formula	symmetry	system	functional	distance from the Ba atom to its nearest neighbour, Si (charge -1) [Å]	displacement of the Ba atom from the lattice site (charge -1) [Å]	distance from the Ba atom to its nearest neighbour, Si (charge -2) [Å]	displacement of the Ba atom from the lattice site (charge -2) [Å]
4H-SiC	P63mc, no. 186	Ba replacing C (BaC), Wyckoff 2b site, 4-fold coordinated by Si, mean neighbour distance 1.88 Å	DFT-HSE06	2.76	0.07	2.78	0.04